orthorhombic Hf0.5Zr0.5O2 thin film between (111)-oriented TiN electrodes, model's 24 Ti atoms bonded to three N and two O in the electrode in a stack; PBEsol on r2SCAN geometries (remark: atoms' shifts narrowly missed their lab check; one small model of the interface; the stack's own moments are left out); mean initial-state Ti 2p binding energy shift relative to the electrode-interior average: -0.24 eV; lowest titanium 2p core-level binding-energy shift (initial state) from the average over the interior of the electrode: -0.39 eV; maximum initial-state ΔE_B(Ti 2p) relative to the mean E_B inside the electrode: -0.02 eV
amorphous HfO2 between Ti3AlC(001) electrodes, model's 39 Ti atoms bonded to four Al and two C in the electrode in a stack; PBEsol on r2SCAN geometries (remark: atoms' shifts narrowly missed their lab check; one small model of the interface; the stack's own moments are left out); mean initial-state Ti 2p binding energy shift relative to the electrode-interior average: 0.04 eV; lowest titanium 2p core-level binding-energy shift (initial state) from the average over the interior of the electrode: -0.11 eV; maximum initial-state ΔE_B(Ti 2p) relative to the mean E_B inside the electrode: 0.19 eV
HfO2 (amorphous) contacted on both sides by TiN(001), model's 25 Ti atoms bonded to five N and one O in the electrode in a stack; PBEsol on r2SCAN geometries (remark: atoms' shifts narrowly missed their lab check; one small model of the interface; the stack has a lower, rebuilt form); mean initial-state Ti 2p binding energy shift relative to the electrode-interior average: 0.09 eV; lowest titanium 2p core-level binding-energy shift (initial state) from the average over the interior of the electrode: -0.08 eV; maximum initial-state ΔE_B(Ti 2p) relative to the mean E_B inside the electrode: 0.33 eV
ZrO2 (amorphous) contacted on both sides by TiN(001), model's 39 Ti atoms bonded to six N in the electrode in a stack; PBEsol on r2SCAN geometries (remark: atoms' shifts narrowly missed their lab check; one small model of the interface; the stack has a lower, rebuilt form); mean initial-state Ti 2p binding energy shift relative to the electrode-interior average: -0.06 eV; lowest titanium 2p core-level binding-energy shift (initial state) from the average over the interior of the electrode: -0.13 eV; maximum initial-state ΔE_B(Ti 2p) relative to the mean E_B inside the electrode: 0.05 eV